First-principles data

Task: estimate the DFT (PBE) result for a neutral oxygen-site vacancy (V(O)) (next to 1 Fe, 2 Ni and 1 Zn) in ZnFeNiO₄ in Imma (28 atoms per supercell, pure elements as reference).
Answer: energy of formation 3.06 eV

Task: estimate the MACE-MPA-0 (machine-learned potential) result for a neutral Cu vacancy in delafossite CuScO2 in R-3m (28-atom cell, from the pure elements).
Answer: energy of formation 0.81 eV

Task: estimate the DFT (PBE) result for neutral interstitial indium (Inᵢ) in ordered InP₀.₅As₀.₅ in P4̄m2 (32 atoms per supercell, pure elements as reference).
Answer: energy of formation 2.75 eV

Q: What does DFT (PBEsol) give for a neutral aluminum-site vacancy (V(Al)) (site 2 of 3) in InGa₂Al₃N₆ in Cm (36 atoms per supercell, pure elements as reference)?
A: The energy of formation is 9.30 eV.

Task: estimate the rSCAN result for neutral hydrogen in an interstitial position (Hᵢ) in In₂GeSiO₇ in Cm (33 atoms per supercell, pure elements as reference) (remark: doubtful: it includes the strain energy of another functional's geometry).
Answer: energy of formation 0.80 eV

Task: estimate the DFT (PBE) result for neutral interstitial aluminum (Alᵢ) in AlN (aluminium nitride) (supercell size: 36 atoms, chemical potential limit: Al-rich) (remark: doubtful: it includes the strain energy of another functional's geometry).
Answer: energy of formation 10.21 eV

Task: estimate the PW91 result for a neutral sulfur-site vacancy (V(S)) in ordered PbS₀.₅Se₀.₅ in R3̄m (+1.5% equibiaxial strain in (0001) ∥ cubic {111}, supercell size: 28 atoms, pure elemental reservoirs) (remark: doubtful: it includes the strain energy of another functional's geometry).
Answer: energy of formation 1.89 eV

Q: What does MACE-MPA-0 (machine-learned potential) give for a neutral Te vacancy (site 6 of 8) in Ge2BiSb3Te8 in Pm (28-atom cell, from the pure elements) (remark: doubtful: it includes the strain energy of another functional's geometry)?
A: The energy of formation is 1.27 eV.